Calculated properties

We ran r2SCAN meta-GGA on TiTa4B6 (Cmmm) and found that its intensity reflection coefficient at 450 nm is 45 %, its intensity reflection coefficient at 550 nm is 51 %, its intensity reflection coefficient at 633 nm is 55 % and its intensity reflection coefficient at 650 nm is 56 %.
When La4Rh3Pd (Pmm2) is calculated with r2SCAN meta-GGA, the formation energy from the elements is -0.80 eV per atom.
When Ca2PdSn2 (P4/mbm) is calculated with r2SCAN meta-GGA, the nearest-neighbour Pd–Sn distance is 2.76 Å and the nearest-neighbour Ca–Sn distance is 3.12 Å.
When Sr3In(BO3)3 (R-3) is calculated with r2SCAN meta-GGA, the B NQCC (absolute value) is 2.67 MHz and the highest nuclear quadrupole resonance frequency of boron is 1.34 MHz.
When C12H32CaO19 (C2) is calculated with r2SCAN + spin-orbit coupling, the spin splitting ΔE_VB is 0.00 meV and the conduction-band spin splitting is 0.00 meV.
We ran r2SCAN meta-GGA on copper germanide (Cu3Ge) (Imm2) and found that its resistivity–mean free path product along the worst axis is 10.2 ×10⁻¹⁶ Ω m².
We ran r2SCAN+U on FeGeMoO6 (P42nm) and found that its Fe-site V_zz is -3.33 ×10²¹ V/m², its η_Q(Fe) is 0.62, its Ge-site V_zz is 2.61 ×10²¹ V/m², its η_Q(Ge) is 0.75, its Ge NQCC (absolute value) is 12.4 MHz and its highest nuclear quadrupole resonance frequency of germanium is 1.96 MHz.
When Ag2CdSnSe2S2 (Fmm2) is calculated with r2SCAN+rVV10, the Ag-site V_zz is 4.64 ×10²¹ V/m², the η_Q(Ag) is 0.37, the Cd-site V_zz is 3.83 ×10²¹ V/m², the η_Q(Cd) is 0.62, the Sn-site V_zz is -1.10 ×10²¹ V/m² and the η_Q(Sn) is 0.06.
We ran r2SCAN meta-GGA on Sc2CoNi (P4/mmm) and found that its L* value is 70, its a* value is 0.00, its b* value is -4 and its chroma C* is 4.
When Zr2AlB2 (Cmmm) is calculated with r2SCAN meta-GGA, the average interband dielectric loss factor ε″ over the 800–2500 nm band is 26.
When YSc3Fe (Pm-3m) is calculated with r2SCAN meta-GGA, the free-carrier plasma frequency is 3.34 eV, the Fermi-surface rms average of v_F is 3.19 ×10⁵ m/s, the λ × ρ_0 is 14.7 ×10⁻¹⁶ Ω m² and the spin polarization of the current is 12 %.
We ran r2SCAN meta-GGA on Cu8In3Sn (R3m) and found that its formation energy from the elements is -0.01 eV per atom.
We ran r2SCAN meta-GGA on sodium germanide (NaGe) (P21/c) and found that its minimum Ge–Ge interatomic distance is 2.53 Å and its nearest-neighbour Na–Ge distance is 2.93 Å.
When Y2Pt3 (C2/m) is calculated with r2SCAN meta-GGA, the intensity reflection coefficient at 450 nm is 49 %, the intensity reflection coefficient at 550 nm is 51 %, the intensity reflection coefficient at 633 nm is 50 % and the intensity reflection coefficient at 650 nm is 50 %.
We ran r2SCAN meta-GGA on Sr2Pt5Ga4 (Fmmm) and found that its bulk modulus B_0 is 111 GPa.
We ran r2SCAN meta-GGA on Mg3HfZr3 (P63/m) and found that its intensity reflection coefficient at 450 nm is 59 %, its intensity reflection coefficient at 550 nm is 56 %, its intensity reflection coefficient at 633 nm is 54 % and its intensity reflection coefficient at 650 nm is 54 %.
We ran r2SCAN meta-GGA on SrRh2Zn2 (I4/mmm) and found that its density of states at the Fermi energy is 0.41 per eV per atom.
When TlCuNpSe3 (Cmcm) is calculated with r2SCAN+rVV10, the Tl-site V_zz is 3.29 ×10²¹ V/m², the η_Q(Tl) is 0.25, the Cu-site V_zz is 0.44 ×10²¹ V/m², the η_Q(Cu) is 0.14, the Cu NQCC (absolute value) is 2.33 MHz and the highest nuclear quadrupole resonance frequency of copper is 1.17 MHz.
We ran r2SCAN meta-GGA on Al3BC3 (P63cm) and found that its average Bader charge of Al is 2.39 e, its average Bader charge of B is 1.96 e and its average Bader charge of C is -3.05 e.
We ran r2SCAN meta-GGA on Sc8ZnGa2 (C2/m) and found that its electron population outside the atomic regions per formula unit is 0.28.
We ran r2SCAN meta-GGA on Zr2Nb4C3As3 (C2/c) and found that its nearest-neighbour Nb–C distance is 2.25 Å, its nearest-neighbour Zr–C distance is 2.32 Å and its nearest-neighbour Nb–As distance is 2.69 Å.
We ran r2SCAN meta-GGA on SrPt (P63/mmc) and found that its dip position in the reflection spectrum is 550 nm and its reflectivity at the dip is 26 %.
When Zr2Ni6Si (C2/m) is calculated with r2SCAN meta-GGA, the elastic tensor component C11 is 330 GPa, the elastic tensor component C12 is 134 GPa, the elastic tensor component C13 is 133 GPa, the elastic tensor component C22 is 350 GPa, the elastic tensor component C23 is 124 GPa and the elastic tensor component C33 is 330 GPa.
We ran r2SCAN meta-GGA on SrPdCuGa (R3m) and found that its interband contribution to ε_2 at 0.5 eV is 26, its interband contribution to ε_2 at 0.75 eV is 11, its interband contribution to ε_2 at 1 eV is 7.1, its interband contribution to ε_2 at 1.25 eV is 14, its interband contribution to ε_2 at 1.5 eV is 7.2 and its interband contribution to ε_2 at 2 eV is 3.9.
We ran r2SCAN+rVV10 on La6As2P3Te (C2/m) and found that its bulk modulus B_0 is 74 GPa.
We ran r2SCAN+U+rVV10 on SnVCl6 (P-31c) and found that its magnetic moment per atom is 0.00 μB per atom.
When K2Pa2S5 (Cmce) is calculated with r2SCAN+rVV10, the magnetic moment on the protactinium atom is 0.79 μ_B.
We ran r2SCAN+U on GaSnMoO6 (P42nm) and found that its 4s-projected electron count per Ga site in the occupied bands is 0.5, its occupied Ga 4s band center relative to the valence band maximum is -6.26 eV, its 4p-projected electron count per Ga site in the occupied bands is 0.7, its occupied Ga 4p band center relative to the valence band maximum is -4.32 eV, its 5s-projected electron count per Sn site in the occupied bands is 0.6 and its occupied Sn 5s band center relative to the valence band maximum is -6.84 eV.
When AuSbO4 (Cc) is calculated with r2SCAN meta-GGA, the 5d-projected electron count per Au site in the occupied bands is 8.8, the occupied Au 5d band center relative to the valence band maximum is -3.79 eV, the 5s-projected electron count per Sb site in the occupied bands is 0.7, the occupied Sb 5s band center relative to the valence band maximum is -9.08 eV, the 5p-projected electron count per Sb site in the occupied bands is 1.1 and the occupied Sb 5p band center relative to the valence band maximum is -5.69 eV.
We ran r2SCAN meta-GGA on Pd2In2Al (P-3m1) (remark: metallic, and in good metals electrons carry most of the heat) and found that its Pugh's ductility index (B/G) is 2.30, its longitudinal sound velocity v_L is 4.69 km s⁻¹, its transverse sound velocity is 2.46 km s⁻¹, its average elastic wave velocity v_m is 2.75 km s⁻¹, its Debye temp. is 310 K and its minimum lattice thermal conductivity is 0.77 W/m-K.
We ran r2SCAN meta-GGA on La8Co2Ni (Cm) and found that its Ni NQCC (absolute value) is 33.8 MHz and its highest nuclear quadrupole resonance frequency of nickel is 18.2 MHz.
When La2AgAl4Si3 (P-4m2) is calculated with r2SCAN meta-GGA, the volume-specific absorption cross-section σ_abs/V of a small sphere in H₂O (400–700 nm) is 14 μm²/μm³ and the volume-specific absorption cross-section σ_abs/V of a small sphere in H₂O (700–1350 nm) is 4.2 μm²/μm³.